Calculated properties

At the r2SCAN meta-GGA level, Cr_{Ti} in Heusler AlCu2Ti (1 in every 8 substituted) shows a ΔE_sub of 1.26 eV. At the r2SCAN+rVV10 level, In_{Sn} in Ca6NSSn2 in Fm-3m, no. 225 (1 in every 8 substituted) (remark: doubtful: it includes the strain energy of another functional's geometry) shows a ΔE_sub of 1.03 eV.